r2SCAN shifted to the HSE06 gap run on Hf₄CaSr₃O₁₂ in Pm, no. 6 finished: real part of the refractive index for E ∥ b at 589 nm = 1.98, refractive index at 589 nm at 23° to the c axis = 1.98, principal refractive index at 589 nm (23° from a) = 1.99
r2SCAN+U shifted to the HSE06 gap run on RhCoYb₂O₆ in C2/m, no. 12 finished: refractive index at 589 nm at 4° to the c axis = 2.80, real part of the refractive index for E ∥ b at 589 nm = 3.22, n (λ = 589 nm, E nearly ⊥ bc) = 3.23